Compound	Symmetry	Functional	Field gradient Vzz (Au) [×10²¹ V/m²]	Field gradient's asymmetry (Au)
Ba2NiAuAs2	P-6m2	r2SCAN+rVV10	45.4	0.00